First-principles data

formula & symmetry & case & functional & remark & result \\
\hline
cesium potassium palladium hydride (CsKPdH2) & I4mm & neutral missing H atom (VH) (5-fold site), 25-atom cell & DFT-HSE06 & - & mean outward shift of the defect site's first shell of neighbours 0.074 Å; largest shift of a host atom 0.074 Å \\
intermetallic SrMg6In6 & C2/m & neutral missing Mg atom (VMg) (site 2 of 3), 26-atom cell, from the pure elements & r2SCAN+rVV10 & doubtful & formation energy 0.74 eV \\
intermetallic HfTiCu & - & slab model of the (110) surface, about 11 Å thick, with Pd for the outermost Cu & DFT-r2SCAN & - & magnetic moment 0.24 μB per atom \\
Ba2AgIn7 & C222 & Sn substituting for In (site 1 of 5), 1 in 21 & DFT-r2SCAN & - & density of states within about 0.4 eV of the Fermi level 0.344 states/eV per atom \\